crystal; space group; functional; L*; a* (CIELAB colour); yellowness (b*); chroma (C*_ab)
CaZn13; Fm-3c, no. 226; r2SCAN; 87; 1; -1; 1
ZnGeAs2; R3m, no. 160; r2SCAN; 64; 0.00; -5; 5
W3B; Cmcm, no. 63; r2SCAN; 79; 0.00; 2; 2
Ba3Pt2Sn4; C2/m, no. 12; r2SCAN; 71; 5; 5; 7
ThSi2-type BaGe2; I41/amd, no. 141; r2SCAN; 67; 8; -2; 9
CrMnFeGa; F-43m, no. 216; r2SCAN; 75; -2; -1; 2
MoRh5Pt6; Immm, no. 71; r2SCAN; 90; 0.00; 1; 1
CrGeON; P4/mmm, no. 123; r2SCAN; 76; 16; 20; 25
Ba2Au17; R-3m, no. 166; r2SCAN; 81; 5; 15; 16
MgZn2-type TbTc2; -; r2SCAN; 84; 0.00; 2; 2
ordered Ba0.5Ca0.5Pd5; Pmmm, no. 47; r2SCAN; 81; 2; 2; 3
Ba2Pd8As; Amm2; r2SCAN; 78; -1; 3; 3
Pd4AgB; Immm, no. 71; r2SCAN; 83; -1; 5; 5
Y2MgIr; P4/mmm; r2SCAN; 75; 0.00; 0.00; 0.00
VMoB; Pnma, no. 62; r2SCAN; 79; 1; 3; 3
SrCaAuGa; Amm2, no. 38; r2SCAN; 81; -1; 16; 16
Sr2Ga3Si; Fmmm, no. 69; r2SCAN; 74; -6; 6; 8
Ni2PtAl3; P-3m1; r2SCAN; 67; 1; -12; 12
V4GeC2; Cmcm, no. 63; r2SCAN; 77; 1; 5; 6
BaCu3S3; R-3, no. 148; r2SCAN; 51; -2; -12; 12
V6NiGe; Pm-3, no. 200; r2SCAN; 85; 0.00; 5; 5
Ca2Ni6SiB; R-3m, no. 166; r2SCAN; 80; -2; 6; 6
Sc4VRu5; P4/mmm, no. 123; r2SCAN; 78; -1; 1; 2
Y5Mg4Ru; P4/mmm, no. 123; r2SCAN; 76; 2; 1; 2